{"compound": "magnesium oxide (MgO)", "system": "boron-boron pair (B_Mg–B_Mg), charge state 0, C2 symmetry", "method": "DFT (r2SCAN)", "remark": "the structure may be metastable in r2SCAN", "minimum B-O bond distance at the defect site [Å]": 1.492, "defect bond length d_B-O (2nd shortest) [Å]": 1.493, "total magnetic moment (spin contribution) [μB]": 0}